Simulation summary

DFT (r2SCAN) run on cubic cobalt diselenide(001) slab, film 5.8 angstroms in thickness (remark: doubtful: it includes the strain energy of another functional's geometry) finished: surface energy = 0.37 J/m²
DFT (LDA) run on C3GeSi3Sn (space group P3m1), point defect Sb_{Ge}, 1 in every 4 substituted finished: lattice constant a = 3.265 Å, lattice constant c = 12.01 Å, mean distance from the doped site to its 4 nearest neighbours = 2.684 Å, change in volume per atom = 0.734 %
DFT-PBEsol run on Pb3Sn3S3TeSe2 (space group Cm) finished: mean distance from Se to its 6 nearest neighbours = 3.025 Å, mean distance from Te to its 6 nearest neighbours = 3.119 Å
DFT (r2SCAN) run on LaNb2O16Ta2Y3 (space group C2) finished: mean electron mass = 3.30 electron masses
DFT-PBEsol run on Bi4GaIn3(001) slab (space group I-42m), film 4.9 angstroms in thickness finished: work function = 4.63 eV
DFT-PBE run on IrNi3 (space group R-3m) finished: lattice constant a = 2.613 Å, lattice constant c = 24.65 Å, density = 12.58 g/cm³, mean distance to the nearest neighbour = 2.520 Å, shortest distance between two atoms = 2.492 Å
DFT (r2SCAN) run on Ag2In5 (space group C2/m) finished: volume = 22.9 Å³ per atom
CHGNet 0.3.0 (machine-learned potential) run on RbSmTe2(11-20) slab (space group R-3m), film 4.6 angstroms in thickness finished: surface energy = 0.30 J/m²
DFT-PBEsol run on CNNb4(010) slab (space group P21/m), film 9.3 angstroms in thickness finished: surface energy = 3.14 J/m²
DFT-PBE run on HfZrC2 (space group R-3m), neutral Hf interstitial, 28-atom cell finished: density of states within about 0.4 eV of the Fermi level = 0.243 states/eV per atom
DFT-PBEsol run on AlInSn2Sr2 (space group P63mc) finished: volume = 29.0 Å³ per atom
DFT (r2SCAN) run on Ga3AlAs2Sb2 (space group R3m), neutral Sb vacancy (next to 4 Ga), 32-atom cell, from the pure elements (remark: doubtful: it includes the strain energy of another functional's geometry) finished: defect formation energy = 3.02 eV